First-principles data

## rhenium platinum oxide RePt₃O₆ (Cmmm)
GGA-PBEsol results
density of electronic states g(E) within roughly 0.2 eV on either side of the Fermi level: 0.565 states/eV per atom

## lanthanum rhodium iron antimonide La₂Rh₄FeSb₃ (P4̄m2)
HSE03 results
density of electronic states g(E) within roughly 0.2 eV on either side of the Fermi level: 0.393 states/eV per atom
spin polarisation in the vicinity of the Fermi level: -30.87 %
maximum atom-resolved spin moment: 3.475 μB

## NbMo2Se4Te2 (P3m1)
DFT-LDA results
density of electronic states g(E) within roughly 0.2 eV on either side of the Fermi level: 0.523 states/eV per atom
maximum atom-resolved spin moment: 0.001 μB

## Y₂Ni₂Sn intermetallic (Immm), fixed Y₂Ni₂Al cell
r²SCAN results
density of electronic states g(E) within roughly 0.2 eV on either side of the Fermi level: 0.692 states/eV per atom

## francium palladium fluoride Fr₂PdF₅ (P4/mmm), -1% isotropic strain within the (001) plane
MS-B86bl results
density of electronic states g(E) within roughly 0.2 eV on either side of the Fermi level: 0.073 states/eV per atom

## VRhCoPd (Pmmm)
MS-PBEl results
remark: doubtful
density of electronic states g(E) within roughly 0.2 eV on either side of the Fermi level: 0.556 states/eV per atom
⟨vF⟩: 3.549 10⁵ m/s
spin polarisation in the vicinity of the Fermi level: -80.05 %
maximum atom-resolved spin moment: 1.699 μB

## Zr2GaC (P63/mmc)
GGA-PBEsol results
density of electronic states g(E) within roughly 0.2 eV on either side of the Fermi level: 0.358 states/eV per atom

## Au3VTe4 (P-42m)
r²SCAN results
density of electronic states g(E) within roughly 0.2 eV on either side of the Fermi level: 0.231 states/eV per atom

## MoTi₂S₄Se₂ (P3̄m1)
vdW-DF-cx results
remark: doubtful
density of electronic states g(E) within roughly 0.2 eV on either side of the Fermi level: 0.353 states/eV per atom

## V₂Co intermetallic (I4/mcm)
HSE12+SOC results
density of electronic states g(E) within roughly 0.2 eV on either side of the Fermi level: 0.609 states/eV per atom

## niobium phosphide Nb₄P₅ (I4/m), -0.5% isotropic strain within the (001) plane
GGA-PBEsol results
density of electronic states g(E) within roughly 0.2 eV on either side of the Fermi level: 0.554 states/eV per atom
E(ε) − E(0): 1.192 meV per atom
average of the two in-plane principal stresses (tension taken as positive): -1.864 GPa

## Ru2NiAl (Fm-3m), +1% biaxial strain in the (001) plane
r²SCAN results
density of electronic states g(E) within roughly 0.2 eV on either side of the Fermi level: 1.105 states/eV per atom
⟨vF⟩: 2.779 10⁵ m/s
E(ε) − E(0): 1.993 meV per atom
average of the two in-plane principal stresses (tension taken as positive): 2.612 GPa

## AgNi₆Au intermetallic (P4/mmm)
GGA-PBEsol results
density of electronic states g(E) within roughly 0.2 eV on either side of the Fermi level: 1.557 states/eV per atom
spin polarisation in the vicinity of the Fermi level: -73.56 %
maximum atom-resolved spin moment: 0.512 μB
MAE (positive for easy axis): -0.052 meV per atom
uniaxial magnetocrystalline anisotropy constant Ku (positive for easy axis): -0.692 MJ/m³
μ_orb of the most magnetic element: 0.038 μB

## zirconium sulfide Zr₂S₃ (C2/m), [100] axis strained uniaxially by -0.75%
GFN1-xTB (tight binding) results
density of electronic states g(E) within roughly 0.2 eV on either side of the Fermi level: 2.723 states/eV per atom
E(ε) − E(0): 0.161 meV per atom
uniaxial stress (tension positive): -0.440 GPa

## TaAl8 (I4/mmm), on the lattice of CrAl8
r²SCAN results
density of electronic states g(E) within roughly 0.2 eV on either side of the Fermi level: 0.507 states/eV per atom

## Hf2CoCu3Al2 (P3m1), +1.6% uniaxial strain along [11-20], other dimensions held
GAM results
density of electronic states g(E) within roughly 0.2 eV on either side of the Fermi level: 0.589 states/eV per atom
E(ε) − E(0): 2.596 meV per atom
uniaxial stress (tension positive): 3.696 GPa

## zirconium oxide Zr₃O (R3̄c), [112̄0] axis strained uniaxially by +2.25%
DFT-LDA results
density of electronic states g(E) within roughly 0.2 eV on either side of the Fermi level: 0.488 states/eV per atom
E(ε) − E(0): 3.888 meV per atom
uniaxial stress (tension positive): 3.194 GPa

## PtCu₂Al₃ intermetallic (P3̄m1)
LAK results
density of electronic states g(E) within roughly 0.2 eV on either side of the Fermi level: 0.202 states/eV per atom

## ZrTaW intermetallic (Imma)
r²SCAN results
density of electronic states g(E) within roughly 0.2 eV on either side of the Fermi level: 1.155 states/eV per atom

## FeCu₃ intermetallic (I4/mmm)
GGA-PBEsol results
density of electronic states g(E) within roughly 0.2 eV on either side of the Fermi level: 0.680 states/eV per atom
⟨vF⟩: 3.379 10⁵ m/s
spin polarisation in the vicinity of the Fermi level: -59.07 %
G_Hill: 64.73 GPa
modulus of elasticity (Hill average): 172.4 GPa
c11: 224.7 GPa

## Mg₂PdAl intermetallic (P4/mmm), -3.6% axial strain along [100] at fixed cross-section
mBEEF results
density of electronic states g(E) within roughly 0.2 eV on either side of the Fermi level: 0.309 states/eV per atom
⟨vF⟩: 9.630 10⁵ m/s
E(ε) − E(0): 6.683 meV per atom
uniaxial stress (tension positive): -3.850 GPa

## Nb₇Sn intermetallic (I4/mmm), +2.4% isotropic strain within the (110) plane
GGA-PBEsol results
density of electronic states g(E) within roughly 0.2 eV on either side of the Fermi level: 1.191 states/eV per atom
E(ε) − E(0): 12.48 meV per atom
average of the two in-plane principal stresses (tension taken as positive): 4.312 GPa

## cesium indium arsenide Cs₃In₃As₂ (R3̄m)
SCAN+rVV10 results
remark: doubtful: the average over energy may be far from the value at the Fermi level itself, and can even change the other way
density of electronic states g(E) within roughly 0.2 eV on either side of the Fermi level: 1.132 states/eV per atom

## WRu3CoSi5 (P4mm), -1.2% biaxial strain in the (001) plane
DFT-LDA results
density of electronic states g(E) within roughly 0.2 eV on either side of the Fermi level: 0.476 states/eV per atom

## Mg₂Ge₂Se₃Te₃ (Cm), +2% (001) biaxial strain, out-of-plane dimension fixed
DFT-LDA results
density of electronic states g(E) within roughly 0.2 eV on either side of the Fermi level: 0.134 states/eV per atom

## PdZn intermetallic (Pmmn)
DFT-LDA results
density of electronic states g(E) within roughly 0.2 eV on either side of the Fermi level: 0.318 states/eV per atom
⟨vF⟩: 8.205 10⁵ m/s

## lithium actinium osmium selenide LiAc₂OsSe₆ (Fm3̄m)
TPSS results
density of electronic states g(E) within roughly 0.2 eV on either side of the Fermi level: 0.969 states/eV per atom

## Cd3SbCl3 (Pm-3m), on the lattice of Cd3SbBr3
GGA-PBEsol results
density of electronic states g(E) within roughly 0.2 eV on either side of the Fermi level: 0.123 states/eV per atom
G_Hill: 16.51 GPa
modulus of elasticity (Hill average): 42.57 GPa
c11: 62.68 GPa
c12: 19.14 GPa
c44: 13.70 GPa

## Ni₃Co₄Al intermetallic (P4/mmm)
r²SCAN results
density of electronic states g(E) within roughly 0.2 eV on either side of the Fermi level: 0.787 states/eV per atom
spin polarisation in the vicinity of the Fermi level: -67.90 %
maximum atom-resolved spin moment: 1.851 μB

## vanadium indium oxide V₂InO₆ (C2/m), +2.25% isotropic strain within the (001) plane
r²SCAN results
density of electronic states g(E) within roughly 0.2 eV on either side of the Fermi level: 0.281 states/eV per atom
spin polarisation in the vicinity of the Fermi level: 100 %
maximum atom-resolved spin moment: 0.554 μB
E(ε) − E(0): 10.79 meV per atom
average of the two in-plane principal stresses (tension taken as positive): 6.670 GPa

## TiRe₂S₄Se₂ (P3m1), under 1 GPa pressure
DFT-LDA results
density of electronic states g(E) within roughly 0.2 eV on either side of the Fermi level: 0.601 states/eV per atom

## VTe2 (P63mc)
SOGGA11 results
density of electronic states g(E) within roughly 0.2 eV on either side of the Fermi level: 0.897 states/eV per atom
spin polarisation in the vicinity of the Fermi level: 0.14 %
maximum atom-resolved spin moment: 0.230 μB